Relaxed structures from a DFT study of randomly placed P atoms on Al sites in CuAl2 (I4/mcm); 11.9 per 100 lattice sites, or 18% of the Al sites

They can include metastable forms, forms that only their symmetry keeps from distorting, and reference structures, such as a clean host or a free molecule. Many lattices were held, and may come from another functional. Learned potentials proposed many of the starting structures, and made any amorphous part.

A periodic cell (115 Al, 70 Cu and 25 P atoms), relaxed in PBEsol with the lattice free:
210
Lattice="-11.8854 -5.9843 4.9075 -5.8664 11.8403 -4.877 -2.9966 -8.9595 -12.3147" pbc="T T T"
Cu -8.978 2.961 -15.98
Al -9.687 0.81 -14.774
P -7.843 -0.843 -14.543
Cu -8.722 -2.894 -13.637
Cu -11.801 -0.064 -13.514
Cu -8.908 2.917 -13.531
Al -10.72 -4.082 -12.603
Al -12.753 -2.107 -12.41
P -3.963 -7.023 -12.287
Al -7.908 -5.007 -12.347
Al -4.987 -3.986 -12.308
Al -18.728 -2.092 -12.261
Al -6.788 -2.027 -12.304
Al -9.76 -0.971 -12.347
Al -13.872 0.731 -12.26
Al -7.902 0.925 -12.265
Al -9.837 -6.891 -12.183
Al -10.817 1.847 -12.22
P -15.617 -1.058 -12.059
P -14.185 -5.07 -11.765
P -9.432 5.166 -11.461
Cu -12.005 -5.88 -11.217
Cu -5.955 -6.2 -11.107
Cu -8.866 -3.013 -11.136
Cu -5.852 -0.019 -11.075
Cu -8.863 2.954 -11.051
Cu -8.951 -8.917 -10.965
Cu -17.869 -6.103 -10.997
Cu -14.696 -2.935 -10.97
Cu -11.814 -0.155 -11.017
P -11.048 -2.366 -10.583
P -12.728 -9.777 -10.149
Al -18.799 -3.972 -10
Al -6.882 -9.886 -9.872
Al -11.012 -7.998 -9.878
Al -9.943 -4.979 -9.862
Al -15.904 -4.922 -9.901
Al -6.907 -4.041 -9.879
Al -16.782 -2.093 -9.882
Al -7.894 -0.994 -9.931
Al -9.797 0.896 -9.857
Al -12.823 1.839 -9.855
Al -9.812 -10.964 -9.804
Al -16.711 -8.008 -9.772
Al -13.888 -6.968 -9.841
Al -8.085 -6.883 -9.77
Al -3.993 -5.033 -9.809
Al -4.99 -2.115 -9.815
Al -15.749 0.82 -9.767
Al -6.887 1.936 -9.814
Al -12.706 -3.892 -9.71
Al -13.796 -1.026 -9.665
Al -10.955 3.746 -9.709
Al -7.756 4.782 -9.706
P -5.269 -8.207 -9.065
Cu -12.048 -11.663 -8.676
Cu -8.947 -2.922 -8.662
Cu -14.684 -9.067 -8.612
Cu -11.926 -6.046 -8.61
Cu -5.991 -6.041 -8.626
Cu -17.746 -5.947 -8.597
Cu -17.771 -0.154 -8.563
Cu -11.703 -0.153 -8.577
Cu -5.973 -0.08 -8.594
Cu -8.864 2.839 -8.57
Cu -14.81 2.867 -8.605
Cu -8.966 -8.993 -8.547
Cu -14.791 -3.132 -8.48
Cu -5.845 5.883 -8.548
P -14.096 -5.32 -7.959
P -18.596 -2.347 -8.008
P -5.178 1.985 -7.754
Al -14.15 -11.201 -7.388
P -10.948 -9.899 -7.355
Al -15.754 -7.02 -7.353
Al -7.968 -5.002 -7.405
Al -1.975 -5.005 -7.376
Al -10.867 -4.041 -7.377
Al -4.999 -3.986 -7.383
Al -6.85 -2.086 -7.372
Al -15.733 -1.052 -7.377
Al -3.939 -1.046 -7.351
Al -8.117 0.702 -7.393
Al -13.745 0.902 -7.401
Al -16.797 1.932 -7.398
Al -10.908 1.955 -7.388
Al -12.837 3.857 -7.386
Al -9.778 4.883 -7.379
Al -12.687 -8.171 -7.295
Al -7.002 -7.996 -7.276
Al -9.906 -6.891 -7.336
Al -12.724 -2.156 -7.326
P -9.846 -1.06 -7.267
Al -6.809 3.799 -7.298
Al -7.902 6.819 -7.337
Al -16.858 -3.911 -7.214
Cu -11.855 -11.9 -6.252
Cu -14.836 -9.062 -6.183
Cu -9.025 -9.019 -6.163
Cu -8.912 -2.988 -6.195
Cu -8.827 2.816 -6.158
Cu -5.911 -6.011 -6.14
Cu -12.023 -5.932 -6.14
Cu -2.924 -3.044 -6.116
Cu -11.759 -0.085 -6.121
Cu -17.703 -0.007 -6.08
Cu -5.969 0.03 -6.148
Cu -14.783 2.855 -6.137
Cu -11.754 5.791 -6.066
Cu -5.887 5.903 -6.1
Cu -8.874 8.863 -6.086
Cu -14.77 -2.981 -5.992
P -13.923 -0.794 -5.476
P -10.872 3.786 -5.109
P -4.939 3.862 -5.095
Al -13.943 -12.839 -4.996
Al -9.852 -5.052 -4.969
Al -2.067 -0.932 -4.959
Al -7.967 4.959 -4.967
Al -12.862 -9.969 -4.884
Al -10.985 -7.96 -4.863
Al -13.915 -7.061 -4.881
Al -7.995 -6.938 -4.908
Al -15.774 -5.141 -4.858
Al -6.937 -3.971 -4.934
Al -16.835 -2.078 -4.881
Al -5.022 -2.042 -4.919
Al -7.943 -1.029 -4.946
Al -15.645 0.822 -4.884
Al -3.973 0.941 -4.902
Al -12.663 2.035 -4.908
Al -6.799 2.079 -4.856
Al -16.941 3.668 -4.929
Al -13.856 4.923 -4.928
Al -3.988 -4.999 -4.845
P -13.001 -4.065 -4.768
Al -9.817 0.846 -4.845
P -18.719 1.873 -4.842
Al -9.771 6.841 -4.786
Al -6.848 7.829 -4.84
P -11.414 -2.432 -4.14
Cu -9.044 3.005 -3.782
Cu -14.875 -9.04 -3.667
Cu -5.98 -5.991 -3.663
Cu -11.914 -5.921 -3.68
Cu -9.068 -2.982 -3.723
Cu -2.949 -3.02 -3.698
Cu -11.886 -0.106 -3.677
Cu -14.799 2.865 -3.71
Cu -2.987 2.942 -3.65
Cu -5.902 5.585 -3.682
Cu -5.986 0.041 -3.605
Cu -11.836 5.906 -3.616
Cu -8.739 8.9 -3.631
Cu -14.941 -3.099 -3.548
P -6.927 3.632 -2.826
Al -15.647 4.997 -2.7
Al -6.914 -2.124 -2.619
Al -3.812 -0.893 -2.614
Al -12.852 -8.013 -2.512
Al -9.882 -6.943 -2.458
Al -7.994 -5.04 -2.456
Al -4.928 -4.087 -2.492
Al -1.048 -1.951 -2.461
Al -12.767 3.829 -2.537
Al -13.94 -5.082 -2.388
Al -15.707 -0.964 -2.364
Al -9.7 -0.86 -2.431
Al -13.815 0.982 -2.351
Al -1.905 0.985 -2.414
Al -16.739 1.888 -2.445
Al -10.891 1.98 -2.433
Al -9.871 4.903 -2.378
Al -3.74 5 -2.419
Al -7.884 6.833 -2.416
Al -10.802 7.907 -2.447
Al -10.892 -4.025 -2.31
Al -12.922 -1.971 -2.277
Al -4.997 2.062 -2.328
Al -13.602 7.179 -2.284
P -7.781 0.632 -1.98
Cu -8.663 2.82 -1.413
Cu -11.895 -6.024 -1.219
Cu -8.861 -2.987 -1.234
Cu -11.774 0.017 -1.199
Cu -2.892 2.944 -1.213
Cu -14.84 -3.01 -1.138
Cu -5.694 -0.07 -1.107
Cu -14.847 3.036 -1.133
Cu -11.837 5.787 -1.085
P -14.132 5.26 -0.807
P -5.245 -2.358 -0.746
P -17.091 3.596 -0.576
Al -9.836 -4.997 0.018
Al -12.804 -3.952 0.026
Al -6.909 -4.013 -0.007
Al -10.899 -2.04 -0.018
Al -7.839 -0.992 0.018
Al -2.156 -0.873 0
Al -9.786 0.971 -0.016
Al -12.785 2.048 0.041
Al -13.812 -0.935 0.101
Al -15.779 0.877 0.135
P -3.976 0.771 0.267
Cu -11.885 -6.019 1.199
Cu -8.872 -2.928 1.24
Cu -11.777 0.009 1.264
Al -10.917 -3.978 2.426
Al -12.804 -2.031 2.415
Cu -11.806 -6.03 3.692

A periodic cell (115 Al, 70 Cu and 25 P atoms), relaxed in PBEsol with the lattice free:
210
Lattice="-2.9403 -2.9647 -12.2332 -2.9509 -14.8421 2.4547 -14.8039 2.9805 2.4673" pbc="T T T"
Cu -5.837 -5.918 -11.022
Cu -9.151 -3.017 -10.979
Cu -2.911 -2.888 -11.006
Al -4.866 -7.923 -9.871
Al -6.825 -15.709 -9.785
Al -7.791 -12.815 -9.755
Al -9.743 -10.996 -9.836
Al -6.829 -9.922 -9.847
P -10.797 -7.959 -9.806
Al -7.799 -6.948 -9.816
Al -3.847 -4.956 -9.756
Al -12.7 -3.88 -9.773
Al -6.893 -3.932 -9.808
Al -4.971 -1.996 -9.817
Al -14.125 -0.798 -9.831
Al -9.735 -5.095 -9.701
P -10.949 -2.167 -9.594
P -5.216 -14.006 -9.011
Cu -11.767 -11.956 -8.652
Cu -8.897 -8.922 -8.599
Cu -11.864 -5.963 -8.561
Cu -8.915 -2.958 -8.575
Cu -8.757 -14.76 -8.459
Cu -5.736 -11.773 -8.479
Cu -14.861 -8.94 -8.548
Cu -17.66 -6.048 -8.536
Cu -5.863 -5.931 -8.549
Cu -14.694 -2.901 -8.504
Cu -2.991 -2.902 -8.538
P -15.444 -6.652 -8.069
P -5.173 -9.548 -7.909
Al -10.707 -16.031 -7.572
Al -13.026 -13.803 -7.551
P -18.726 -13.776 -7.387
Al -9.701 -12.718 -7.356
Al -10.913 -9.933 -7.364
Al -9.853 -6.896 -7.36
Al -7.954 -4.998 -7.366
Al -10.971 -3.848 -7.352
Al -5.052 -3.815 -7.369
Al -15.771 -13.047 -7.259
Al -7.83 -10.853 -7.271
P -16.723 -9.88 -7.289
Al -18.438 -8.132 -7.34
Al -6.914 -7.913 -7.348
Al -3.834 -6.837 -7.305
Al -13.88 -4.995 -7.284
Al -16.768 -3.9 -7.281
Al -15.743 -0.888 -7.272
Al -6.866 -13.779 -7.174
Al -12.837 -8 -7.225
P -6.777 -2.044 -7.194
P -12.736 -2.11 -7.028
P -13.975 -11.45 -6.753
P -9.525 -0.553 -6.587
Cu -8.887 -2.873 -6.171
Cu -11.801 -12.026 -6.11
Cu -17.784 -11.769 -6.101
Cu -8.876 -8.872 -6.129
Cu -15.083 -8.539 -6.139
Cu -11.848 -5.92 -6.132
Cu -5.92 -5.929 -6.117
Cu -14.75 -2.899 -6.067
Cu -2.996 -2.903 -6.103
Cu -11.798 -0.058 -6.092
Cu -14.939 -15.142 -6.033
Cu -9.001 -14.856 -6.019
Cu -5.814 -11.718 -6.005
Cu -17.773 -5.95 -6.048
P -11.376 -14.361 -5.852
Al -9.888 -10.849 -4.975
Al -12.895 -9.855 -4.963
Al -6.86 -15.708 -4.869
Al -7.837 -12.79 -4.896
Al -15.755 -10.819 -4.949
Al -10.952 -7.951 -4.908
P -5.003 -7.864 -4.86
Al -8.011 -6.816 -4.908
Al -9.89 -4.872 -4.884
Al -3.903 -4.916 -4.917
Al -12.824 -3.981 -4.867
Al -6.894 -3.917 -4.927
Al -5.008 -1.968 -4.927
Al -4.963 -13.86 -4.835
Al -16.791 -13.805 -4.804
Al -19.683 -12.814 -4.762
Al -6.773 -9.658 -4.818
P -16.857 -7.795 -4.817
Al -13.854 -6.798 -4.82
Al -15.788 -4.909 -4.827
Al -10.914 -2.075 -4.789
Al -16.761 -1.932 -4.849
Al -7.82 -1.009 -4.831
Al -13.87 -0.868 -4.818
Al -15.739 1.037 -4.818
Al -13.849 -12.854 -4.703
P -3.91 -11.006 -4.657
Al -18.527 -9.597 -4.661
Cu -2.991 -8.977 -3.671
Cu -14.886 -8.871 -3.685
Cu -8.892 -8.887 -3.689
Cu -5.905 -5.954 -3.687
Cu -8.846 -14.743 -3.607
Cu -11.794 -11.809 -3.61
Cu -5.905 -11.807 -3.594
Cu -17.697 -11.735 -3.61
Cu -17.968 -6.017 -3.607
Cu -11.824 -5.896 -3.647
Cu -2.996 -2.955 -3.645
Cu -14.739 -2.905 -3.613
Cu -8.843 -2.93 -3.646
Cu -11.821 0.013 -3.64
P -9.616 -12.554 -3.177
Al -12.809 -7.908 -2.465
Al -3.879 -6.961 -2.473
Al -9.839 -6.892 -2.522
Al -15.763 -6.834 -2.454
Al -7.911 -4.978 -2.509
Al -1.974 -5.022 -2.469
P -4.903 -4.03 -2.482
P -12.742 -1.968 -2.532
Al -3.964 -0.971 -2.497
Al -4.945 -15.773 -2.397
Al -6.839 -13.888 -2.362
Al -15.707 -12.788 -2.374
Al -3.876 -12.765 -2.359
Al -13.812 -10.892 -2.445
Al -7.953 -10.913 -2.431
Al -10.931 -9.797 -2.371
Al -6.869 -7.947 -2.414
Al -13.842 -5.001 -2.417
Al -16.802 -3.884 -2.441
Al -10.997 -3.75 -2.431
Al -6.646 -2.256 -2.41
Al -0.943 -2.033 -2.403
Al -15.794 -0.889 -2.404
Al -9.721 -0.896 -2.43
Al -13.867 1.006 -2.408
Al -12.788 -13.782 -2.297
Al -4.972 -9.857 -2.312
Al -16.884 -9.724 -2.279
Cu -14.806 -8.874 -1.21
Cu -8.872 -8.883 -1.236
Cu -2.884 -8.915 -1.204
Cu -11.744 -5.852 -1.198
Cu -5.888 -5.947 -1.244
Cu -2.977 -2.961 -1.235
Cu -14.724 -2.924 -1.231
Cu -8.825 -2.941 -1.195
Cu -6.002 -0.062 -1.157
Cu -11.793 -0.046 -1.224
Cu -8.916 -14.863 -1.143
Cu -11.732 -11.905 -1.111
Cu -5.966 -11.858 -1.148
Cu -17.742 -11.788 -1.15
P -9.582 -5.11 -0.558
P -11.015 -14.063 -0.5
Al -10.93 -7.96 -0.065
Al -13.773 -6.895 -0.06
Al -15.733 -4.978 -0.094
Al -0.92 -3.968 -0.054
Al -4.89 -13.834 -0.035
Al -8.041 -12.799 0.004
Al -3.924 -10.985 0.048
Al -12.814 -9.905 -0.006
Al -4.928 -8.033 -0.022
Al -2.005 -6.875 0.03
Al -7.939 -6.846 -0.029
Al -3.89 -4.976 -0.045
Al -13.842 -0.926 -0.004
Al -9.731 0.79 -0.01
Al -13.881 -12.763 0.122
Al -15.76 -10.848 0.091
Al -9.826 -10.812 0.091
Al -6.926 -9.88 0.092
Al -16.716 -7.91 0.135
Al -12.783 -3.965 0.082
Al -6.804 -3.992 0.098
Al -10.912 -2.034 0.075
Al -4.976 -2.045 0.092
P -8.072 -1.056 0.076
Al -1.99 -0.941 0.061
Cu -2.81 -9.007 1.247
Cu -8.92 -8.718 1.2
Cu -5.873 -6.022 1.198
Cu -14.793 -3.014 1.206
Cu -17.75 -11.871 1.297
Cu -6.021 -11.908 1.342
Cu -14.717 -8.869 1.299
Cu -11.83 -6.019 1.268
Cu -8.854 -3.004 1.256
Cu -11.803 0.022 1.259
Cu -11.792 -11.833 1.367
P -6.613 -14.168 1.737
P -10.779 -9.746 2.27
Al -14.029 -5.195 2.281
Al -10.899 -3.963 2.293
Al -15.74 -12.857 2.441
Al -12.58 -8.108 2.434
P -15.79 -6.954 2.439
Al -12.856 -1.905 2.407
Al -9.715 -12.761 2.466
Al -13.838 -10.934 2.477
Al -16.751 -9.865 2.546
Al -13.862 0.922 2.523
Al -9.703 -6.71 2.558
P -7.849 -11.127 2.835
Cu -17.738 -11.874 3.734
Cu -14.632 -8.802 3.719
Cu -11.885 -12.167 3.786

A periodic cell (115 Al, 70 Cu and 25 P atoms), relaxed in PBEsol with the lattice free:
210
Lattice="11.9321 -5.965 0.0295 -2.9364 -8.9116 12.2416 -2.9902 -8.9044 -12.2503" pbc="T T T"
Cu 8.953 -14.836 -10.948
Al 2.083 -10.844 -9.875
Al -0.838 -9.786 -9.907
Al 3.982 -12.823 -9.825
Al 6.939 -13.961 -9.652
Cu 3.017 -14.928 -8.522
Cu 6.002 -11.85 -8.516
Cu 0.013 -11.787 -8.537
Cu -2.797 -9.011 -8.425
P -2.347 -11.326 -8.121
Al 3.837 -11.033 -7.481
Al 4.941 -13.837 -7.373
Al 6.975 -15.806 -7.339
Al -0.841 -13.975 -7.329
Al 2.003 -12.954 -7.318
Al 7.975 -12.848 -7.346
Al 6.952 -9.924 -7.221
P 0.648 -9.892 -7.061
P -0.947 -8.254 -6.839
Cu 2.756 -9.01 -6.332
Cu -0.092 -6.065 -6.226
Cu 6.033 -17.827 -6.116
Cu -0.004 -11.944 -6.089
Cu 3.011 -14.922 -6.04
Cu 5.974 -11.903 -6.043
Cu 8.874 -14.659 -5.901
P 6.587 -14.134 -5.51
Al 4.775 -9.985 -5.081
Al 3.715 -6.878 -5.109
Al 2.094 -11.045 -4.985
Al 6.819 -8.038 -5.038
Al 6.953 -19.831 -4.877
P 4.416 -16.477 -4.905
Al -2.028 -12.764 -4.872
Al -1.149 -9.993 -4.936
Al 0.949 -7.855 -4.927
Al -0.927 -3.924 -4.922
Al 1.982 -16.935 -4.803
Al 8.017 -16.78 -4.77
Al 1.07 -13.851 -4.836
Al 4.002 -12.879 -4.739
P 7.864 -10.825 -4.666
P 9.434 -12.511 -4.129
Cu 6.019 -17.772 -3.658
Cu -2.989 -14.848 -3.689
Cu 2.875 -8.902 -3.736
Cu 5.752 -6.202 -3.664
Cu -0.163 -5.976 -3.694
Cu 3.094 -14.851 -3.558
Cu 6.027 -11.881 -3.606
Cu 0.073 -11.838 -3.617
Cu 8.791 -8.833 -3.558
Cu -2.934 -8.812 -3.525
P 0.109 -15.544 -3.193
P 0.734 -9.658 -3.174
P 5.081 -8.406 -3.183
P 7.957 -6.691 -2.717
Al 2.065 -19.016 -2.54
Al -5.009 -15.789 -2.455
Al -3.918 -12.796 -2.467
Al 2.196 -6.673 -2.469
P 4.029 -5.007 -2.459
Al 0.89 -3.891 -2.489
Al 5.014 -19.826 -2.43
Al 4.037 -16.907 -2.369
P 7.034 -15.77 -2.41
Al 5.214 -14.019 -2.37
Al -1.124 -13.657 -2.403
Al 3.927 -10.994 -2.383
Al 2.044 -12.889 -2.307
Al -2.005 -10.903 -2.337
Al 9.994 -10.796 -2.294
Al 6.852 -9.838 -2.259
Al -0.823 -8.021 -2.283
Al 10.956 -7.973 -2.323
Al -1.961 -16.724 -2.249
Cu 1.679 -16.696 -2.166
Al 8.034 -12.781 -2.147
Cu 3.084 -8.805 -1.315
Cu 6.127 -5.772 -1.307
Cu 5.978 -17.802 -1.214
Cu -3.045 -14.787 -1.209
Cu 0.03 -11.896 -1.164
Cu 5.969 -11.898 -1.168
Cu 0.084 -5.917 -1.217
Cu 3.031 -3.078 -1.243
Cu 3.09 -20.762 -1.147
Cu 3.029 -14.883 -1.131
Cu -2.945 -8.868 -1.133
Cu 8.933 -8.888 -1.135
Al 2.051 -10.864 -0.094
Al 6.885 -19.855 -0.048
Al -1.921 -18.775 -0.025
Al -3.9 -16.922 -0.01
Al 7.969 -16.81 0.036
P -1.035 -15.763 0.013
Al 0.817 -14.03 0.009
Al -2.071 -12.713 0.035
Al 5.026 -9.819 -0.031
Al 1.045 -7.92 0.007
Al 6.95 -7.866 -0.028
Al 4.079 -6.886 -0.025
Al 2.11 -5.045 0.032
Al 1.019 -1.977 0.029
Al 3.879 -18.648 0.074
P 2.163 -16.866 0.119
Al 5.078 -15.751 0.098
Al 3.968 -12.857 0.052
Al 8.048 -10.962 0.079
Al -0.883 -9.806 0.064
Al 9.893 -6.861 0.051
Al -1.976 -6.85 0.062
Al 8.067 -4.938 0.08
Al 5.025 -3.959 0.074
Al -0.917 -3.874 0.07
Al 6.937 -13.842 0.175
Al 1.142 -19.775 0.314
P 5.351 -21.569 0.762
Cu 0.094 -17.658 0.894
Cu 5.982 -17.821 1.236
Cu -2.906 -14.852 1.173
Cu 0.022 -11.88 1.218
Cu 3.033 -8.896 1.162
Cu 0.035 -5.921 1.238
Cu 6.023 -5.929 1.231
Cu 3.065 -2.95 1.214
Cu 3.188 -20.789 1.29
Cu 3.027 -14.896 1.267
Cu 8.969 -14.827 1.312
Cu 5.982 -11.81 1.302
Cu 8.898 -8.939 1.305
P 6.744 -9.69 2.055
Al -1.848 -16.853 2.337
Al -3.925 -12.902 2.309
Al 3.792 -10.977 2.272
Al 1.076 -3.981 2.323
Al 1.028 -15.737 2.438
Al 6.865 -15.712 2.428
Al 1.97 -12.921 2.368
Al -1.917 -10.886 2.386
Al 1.025 -9.876 2.424
Al -0.919 -7.961 2.436
Al 5.026 -7.954 2.412
Al 10.931 -7.939 2.369
Al 2.089 -6.899 2.427
Al 4.089 -16.831 2.523
Al -0.904 -13.865 2.456
Al 9.909 -11.012 2.481
Al 8.029 -6.864 2.513
Al 3.974 -5.001 2.488
Al 5.154 -19.799 2.551
Al -4.817 -15.916 2.586
Al 5.027 -13.75 2.573
Al 7.928 -12.88 2.69
P 2.441 -18.594 3.033
Cu 0.241 -17.82 3.446
Cu -2.871 -14.854 3.604
Cu 3.062 -8.974 3.639
Cu 3.078 -14.849 3.703
Cu 0.049 -11.886 3.676
Cu 5.921 -11.486 3.666
Cu -2.979 -8.992 3.716
Cu 8.97 -8.922 3.716
Cu 0.056 -5.94 3.673
Cu 6.095 -17.838 3.775
P -3.63 -11.245 4.164
Al -0.875 -15.806 4.75
Al 0.989 -8.039 4.729
Al 2.195 -11.133 4.786
Al 6.881 -8.129 4.848
Al 6.962 -19.949 4.869
Al 2.009 -16.862 4.922
Al 0.987 -13.923 4.879
Al -1.984 -12.883 4.896
P 3.904 -12.946 4.906
Al 8.116 -11.061 4.906
Al -0.892 -9.887 4.919
Al -1.927 -6.99 4.917
Al 3.994 -6.996 4.932
P -1.156 -4.212 4.869
Al 5.064 -15.907 4.955
P 5.232 -9.921 5.292
P 6.802 -14.397 5.652
Cu 6.007 -12.194 5.995
Cu 3.012 -14.88 6.127
Cu 0.057 -11.943 6.114
Cu 3.135 -9.131 6.079
Cu -2.903 -8.95 6.142
Cu 0.072 -5.895 6.116
Cu 5.972 -18.012 6.244
Al 1.008 -9.905 7.147
Al 1.925 -7.14 7.071
Al -1.086 -13.881 7.3
Al 7.002 -10.105 7.3
Al 7.134 -16.072 7.385
Al 2.025 -12.974 7.44
Al 8.091 -12.877 7.409
Al 3.997 -11.168 7.392
Al -1.956 -10.957 7.354
Al -0.897 -7.983 7.356
Al 4.937 -13.977 7.491
Cu 8.978 -14.882 8.638
Cu 6.071 -12.014 8.563
Cu 0.073 -11.937 8.579
Cu 3.037 -9.084 8.596
P 1.404 -10.215 9.772
Al -1.063 -9.95 9.807
Al 6.906 -13.983 9.89
P 3.793 -12.295 10.583
Cu 8.976 -14.843 11.082

A periodic cell (115 Al, 70 Cu and 25 P atoms), relaxed in PBEsol with the lattice free:
210
Lattice="11.9381 -5.9695 0.0263 -2.9413 -8.9186 12.2445 -2.9865 -8.9073 -12.2481" pbc="T T T"
Cu 8.956 -14.829 -10.953
Al 2.083 -10.842 -9.869
Al -0.866 -9.808 -9.88
Al 3.98 -12.822 -9.822
Al 6.951 -13.958 -9.656
Cu 3.02 -14.933 -8.525
Cu 6.01 -11.855 -8.521
Cu 0.044 -11.798 -8.537
Cu -2.801 -8.96 -8.426
P -2.313 -11.273 -8.122
Al 3.849 -11.037 -7.48
Al 4.955 -13.855 -7.384
Al 7.985 -12.841 -7.353
Al 7.012 -15.83 -7.346
Al -0.849 -13.963 -7.333
Al 2.015 -12.958 -7.318
Al 6.967 -9.929 -7.225
P 0.672 -9.894 -7.06
P -0.928 -8.254 -6.828
Cu 2.775 -9.011 -6.327
Cu -0.084 -6.064 -6.22
Cu 6.027 -17.817 -6.118
Cu 0.012 -11.944 -6.088
Cu 3.014 -14.933 -6.044
Cu 5.983 -11.911 -6.05
Cu 8.892 -14.631 -5.889
P 6.588 -14.145 -5.526
Al 4.789 -9.992 -5.078
Al 3.722 -6.884 -5.105
Al 2.104 -11.051 -4.98
Al 6.833 -8.049 -5.039
Al 6.96 -19.835 -4.852
P 4.423 -16.485 -4.903
Al -2.022 -12.77 -4.879
Al -1.14 -9.997 -4.933
Al 0.955 -7.861 -4.921
Al -0.926 -3.925 -4.911
Al 1.991 -16.953 -4.807
Al 8.03 -16.789 -4.792
Al 1.073 -13.863 -4.837
Al 4.01 -12.895 -4.749
P 7.871 -10.845 -4.682
P 9.443 -12.539 -4.141
Cu 6.036 -17.776 -3.656
Cu -2.982 -14.853 -3.685
Cu 2.885 -8.912 -3.738
Cu 5.772 -6.22 -3.655
Cu -0.162 -5.983 -3.692
Cu 3.095 -14.861 -3.56
Cu 6.033 -11.904 -3.615
Cu 0.078 -11.849 -3.619
Cu 8.812 -8.863 -3.579
Cu -2.93 -8.837 -3.517
P 0.109 -15.559 -3.187
P 0.743 -9.672 -3.165
P 5.087 -8.42 -3.176
P 7.965 -6.735 -2.669
Al 2.074 -19.029 -2.537
Al -5.004 -15.798 -2.45
Al -3.912 -12.805 -2.459
Al 2.201 -6.678 -2.462
P 4.037 -5.012 -2.454
Al 0.894 -3.897 -2.486
Al 5.018 -19.832 -2.431
Al 4.049 -16.912 -2.374
P 7.039 -15.783 -2.418
Al 5.217 -14.035 -2.373
Al -1.125 -13.662 -2.401
Al 3.931 -11.01 -2.386
Al -1.963 -16.735 -2.25
Al 2.044 -12.903 -2.307
Al -2.001 -10.915 -2.333
Al 9.995 -10.811 -2.297
Al 6.861 -9.863 -2.28
Al -0.818 -8.031 -2.278
Al 10.971 -7.978 -2.33
Cu 1.689 -16.704 -2.169
Al 8.04 -12.799 -2.155
Cu 3.087 -8.816 -1.318
Cu 6.119 -5.77 -1.301
Cu 5.986 -17.808 -1.21
Cu -3.038 -14.796 -1.202
Cu 0.033 -11.902 -1.162
Cu 5.975 -11.913 -1.174
Cu 8.929 -8.874 -1.161
Cu 0.085 -5.919 -1.216
Cu 3.028 -3.079 -1.239
Cu 3.099 -20.778 -1.142
Cu 3.036 -14.891 -1.13
Cu -2.943 -8.874 -1.128
Al 2.056 -10.878 -0.091
Al 6.892 -19.866 -0.05
Al -1.93 -18.785 -0.02
Al -3.902 -16.93 -0.003
Al 7.974 -16.819 0.039
P -1.036 -15.767 0.016
Al 0.819 -14.038 0.013
Al -2.069 -12.723 0.038
Al 5.03 -9.832 -0.035
Al 1.051 -7.925 0.009
Al 6.942 -7.869 -0.034
Al 4.074 -6.894 -0.02
Al 2.105 -5.044 0.043
Al 1.017 -1.971 0.036
Al 3.881 -18.651 0.071
P 2.155 -16.876 0.12
Al 5.084 -15.757 0.101
Al 3.976 -12.868 0.052
Al 8.047 -10.955 0.063
Al -0.882 -9.814 0.069
Al -1.978 -6.852 0.058
Al 9.899 -6.859 0.051
Al 8.066 -4.936 0.082
Al 5.026 -3.954 0.078
Al -0.914 -3.866 0.059
Al 6.948 -13.846 0.178
Al 1.134 -19.777 0.311
P 5.336 -21.577 0.734
Cu 0.082 -17.662 0.904
Cu 5.984 -17.827 1.233
Cu -2.907 -14.864 1.181
Cu 0.021 -11.888 1.22
Cu 3.037 -8.907 1.164
Cu 0.036 -5.924 1.236
Cu 6.021 -5.93 1.231
Cu 3.062 -2.951 1.213
Cu 3.179 -20.787 1.295
Cu 3.03 -14.903 1.27
Cu 8.976 -14.836 1.31
Cu 5.99 -11.815 1.297
Cu 8.908 -8.929 1.284
P 6.772 -9.695 2.074
Al -1.865 -16.875 2.348
Al -3.924 -12.905 2.309
Al 3.798 -10.989 2.27
Al 1.068 -3.975 2.344
Al 1.031 -15.745 2.445
Al 6.867 -15.715 2.428
Al 1.971 -12.928 2.375
Al 9.905 -11.023 2.433
Al -1.915 -10.887 2.393
Al 1.03 -9.886 2.429
Al -0.919 -7.967 2.437
Al 5.033 -7.964 2.408
Al 10.942 -7.939 2.376
Al 2.092 -6.911 2.427
Al 5.158 -19.81 2.541
Al 4.09 -16.84 2.524
Al -0.904 -13.873 2.463
Al 8.033 -6.855 2.5
Al 3.971 -5.004 2.489
Al -4.821 -15.907 2.571
Al 5.027 -13.745 2.59
Al 7.939 -12.881 2.685
P 2.447 -18.606 3.032
Cu 0.242 -17.829 3.452
Cu -2.868 -14.861 3.614
Cu 3.071 -8.99 3.644
Cu 3.08 -14.859 3.712
Cu 0.048 -11.895 3.684
Cu 5.94 -11.472 3.657
Cu -2.983 -8.992 3.723
Cu 8.953 -8.918 3.696
Cu 0.064 -5.949 3.667
Cu 6.097 -17.846 3.768
P -3.636 -11.252 4.165
Al 0.987 -8.052 4.73
Al -0.871 -15.815 4.753
Al 2.191 -11.144 4.794
Al 6.87 -8.133 4.843
Al 6.972 -19.955 4.864
Al 2.015 -16.875 4.925
Al 0.992 -13.931 4.889
P 3.893 -12.963 4.932
Al -1.985 -12.89 4.906
Al 8.104 -11.073 4.91
Al -0.896 -9.9 4.927
Al -1.924 -6.999 4.917
Al 3.989 -6.994 4.928
P -1.348 -4.396 4.87
Al 5.068 -15.914 4.957
P 5.222 -9.924 5.291
P 6.802 -14.402 5.65
Cu 5.993 -12.197 5.992
Cu 3.011 -14.896 6.138
Cu 0.055 -11.953 6.125
Cu 3.129 -9.139 6.082
Cu 0.079 -5.91 6.118
Cu 5.984 -18.017 6.232
Cu -2.906 -8.943 6.15
Al 1.944 -7.138 7.065
Al 1.006 -9.911 7.153
Al -1.086 -13.893 7.309
Al 7.01 -10.115 7.3
Al 7.127 -16.07 7.387
Al 8.1 -12.876 7.405
Al 3.99 -11.18 7.403
Al -1.96 -10.958 7.363
Al -0.9 -7.982 7.362
Al 4.939 -13.987 7.506
Al 2.022 -12.991 7.456
Cu 8.977 -14.891 8.642
Cu 6.074 -12.026 8.566
Cu 0.071 -11.941 8.588
Cu 3.04 -9.087 8.598
P 1.411 -10.225 9.778
Al -1.067 -9.954 9.816
Al 6.896 -14.002 9.887
P 3.79 -12.3 10.586
Cu 8.971 -14.849 11.083
